{"formula": "Nb₃SbP₆O₂₄", "sg": "Pc", "xc": "r²SCAN", "per-atom electron population of the occupied Nb(4d) states": 2.5, "normalized first moment of the occupied Nb 4d projected density of states about the VBM [eV]": -5.96, "per-atom electron population of the occupied Sb(5s) states": 1.8, "normalized first moment of the occupied Sb 5s projected density of states about the VBM [eV]": -5.39, "per-atom electron population of the occupied Sb(5p) states": 1.2, "normalized first moment of the occupied Sb 5p projected density of states about the VBM [eV]": -5.98}
{"formula": "Li2TlCeBr6", "sg": "R3", "xc": "r²SCAN+U", "mean atomic volume [Å3/atom]": 30.6}
{"formula": "RbU2O6", "sg": "Imma", "xc": "HSE", "calculated minimum vertical gap between the valence and conduction bands [eV]": 2.87}
{"formula": "ZrY₂As₃", "sg": "I4/mmm", "xc": "r²SCAN", "calculated band-gap energy [eV]": 0.00}
{"formula": "Au₃Ca₈As₂", "sg": "Cmmm", "xc": "r²SCAN", "ε′(633 nm)": 1.4, "imaginary permittivity ε″ at 633 nm": 3.6}
{"formula": "ordered Sr₁.₅Ca₁.₅Pd₂", "sg": "Amm2", "xc": "r²SCAN", "modulus of rigidity [GPa]": 19.3, "E [GPa]": 49.7, "Poisson's coefficient ν": 0.29, "mass density [g cm⁻³]": 4.87, "modulus of hydrostatic compression [GPa]": 39.2, "A^U": 0.22}
{"formula": "Hf₆O", "sg": "R3̄", "xc": "r²SCAN", "remark": "metallic, and in good metals electrons carry most of the heat", "B/G": 1.73, "longitudinal wave speed cL [km/s]": 4.24, "transverse elastic wave velocity vt [km/s]": 2.42, "average elastic wave velocity vm [km/s]": 2.69, "Debye temperature θD [K]": 298, "glass limit of κ_lat [W m-1 K-1]": 0.70}
{"formula": "C18H18N6O12", "sg": "P-1", "xc": "r²SCAN+rVV10", "closest H–N contact distance [Å]": 1.05, "closest C–H contact distance [Å]": 1.08, "closest O–N contact distance [Å]": 1.22, "closest C–O contact distance [Å]": 1.26, "NN C–C separation [Å]": 1.38}